Au$_4$SnO$_4$ [#86] by Boltzmann equation in r²SCAN -> Wigner coherence term as a fraction of the total lattice thermal conductivity at room temperature (r2SCAN, Boltzmann transport) 16.78 %, ratio of κ$_L$ in the most conductive direction to that in the least conductive at room temperature (Boltzmann transport, r²SCAN) 1.05, worst-direction phonon thermal conductivity k$_{ph}$ at room temperature (Boltzmann transport, r2SCAN) 0.95 W/mK, average relative linewidth ⟨Γ/ω⟩ at room temperature from the r2SCAN phonon Boltzmann equation 2.67 %, isotropic average of the lattice thermal conductivity tensor at room temperature (Boltzmann transport, r2SCAN meta-GGA) 0.98 W/mK